DFT results

Q: What does r2SCAN+U give for BiCo(PO4)2 (space group P-3m1, No. 164)?
A: The mean Co spin magnetic moment including the spin polarization it induces is 4 μB.

Q: What does r²SCAN give for CrFeAl (space group I4mm) (remark: With all its spins parallel, the crystal lies 131 meV per spin above this order in r2SCAN, which is far less than in the model. So its spins don't follow the model, and none of these values can be relied on)?
A: The mean Cr spin magnetic moment including the spin polarization it induces is 2.59 μB and the mean Fe spin magnetic moment including the spin polarization it induces is 1.59 μB.

Task: estimate the r²SCAN result for CsNiHfS3 (space group P-1).
Answer: mean Ni spin magnetic moment including the spin polarization it induces 0.84 μB

Q: What does r2SCAN+U give for rhombohedral La2NiMnO6?
A: The mean Ni spin magnetic moment including the spin polarization it induces is 2 μB and the mean Mn spin magnetic moment including the spin polarization it induces is 3 μB.

Task: estimate the r²SCAN result for scandium cobalt antimonide (Sc6CoSb2) (space group P-62m, No. 189).
Answer: mean Co spin magnetic moment including the spin polarization it induces 3.31 μB

Q: What does r2SCAN+U+rVV10 give for C4H20MnN4O18V6 (space group P-1)?
A: The mean Mn spin magnetic moment including the spin polarization it induces is 5 μB.

Q: What does r²SCAN give for yttrium titanium oxide (YTi2O5) (space group Pmmn, No. 59)?
A: The mean Ti spin magnetic moment including the spin polarization it induces is 0.50 μB.

Q: What does r²SCAN give for BaSr2RuO5 (space group Immm)?
A: The mean Ru spin magnetic moment including the spin polarization it induces is 1.97 μB.

Task: estimate the r²SCAN result for the Nb-V-Sn compound Nb5VSn2 (space group P-4m2, No. 115).
Answer: mean V spin magnetic moment including the spin polarization it induces 2 μB

Q: What does r²SCAN give for V2PTe2 (space group R-3m, No. 166)?
A: The mean V spin magnetic moment including the spin polarization it induces is 1.27 μB.

Task: estimate the r²SCAN result for PdAs2O6 (space group P-31m).
Answer: mean Pd spin magnetic moment including the spin polarization it induces 2 μB

Task: estimate the r2SCAN+rVV10 result for gallium chromium telluride (GaCrTe3) (space group P21/m, No. 11).
Answer: mean Cr spin magnetic moment including the spin polarization it induces 3 μB

Task: estimate the r²SCAN result for SrBiF6 (space group R-3m).
Answer: mean Bi spin magnetic moment including the spin polarization it induces 0.30 μB and mean F spin magnetic moment including the spin polarization it induces 0.09 μB

Q: What does r2SCAN+rVV10 give for C4H14MnN8O6 (space group P-1, No. 2)?
A: The mean Mn spin magnetic moment including the spin polarization it induces is 5 μB.

Q: What does r2SCAN+rVV10 give for magnesium manganese telluride (Mg4MnTe5) (space group I-4, No. 82)?
A: The mean Mn spin magnetic moment including the spin polarization it induces is 5 μB.

Q: What does r2SCAN+U give for double perovskite Sr2NiTeO6 (space group C2/m)?
A: The mean Ni spin magnetic moment including the spin polarization it induces is 2 μB.

Task: estimate the r2SCAN+U result for CuZnSi2O6 (space group C2/c, No. 15).
Answer: mean Cu spin magnetic moment including the spin polarization it induces 1 μB

Task: estimate the r2SCAN+U result for Lu2CuB4O10 (space group P21/c).
Answer: mean Cu spin magnetic moment including the spin polarization it induces 1 μB

Task: estimate the r²SCAN result for Ca2TiReO6 (space group P21/m).
Answer: mean Re spin magnetic moment including the spin polarization it induces 2.47 μB

Q: What does r²SCAN give for the Sc-Fe-Rh compound Sc2FeRh (space group P4/mmm, No. 123)?
A: The mean Fe spin magnetic moment including the spin polarization it induces is 1.51 μB.

Q: What does r²SCAN give for the Ti-Pd-Au-Al compound Ti2PdAuAl2 (space group P-6m2, No. 187)?
A: The mean Ti spin magnetic moment including the spin polarization it induces is 0.93 μB.

Task: estimate the r²SCAN result for lanthanum iron germanide (LaFeGe) (space group P4/nmm, No. 129).
Answer: mean Fe spin magnetic moment including the spin polarization it induces 1.74 μB

Q: What does r2SCAN+U+rVV10 give for lead manganese tin chloride (PbMnSn2Cl8) (space group P-1, No. 2)?
A: The mean Mn spin magnetic moment including the spin polarization it induces is 5 μB.

Q: What does r2SCAN+U give for lithium cobalt tin oxide (Li2CoSn3O8) (space group R-3m, No. 166)?
A: The mean Co spin magnetic moment including the spin polarization it induces is 3 μB.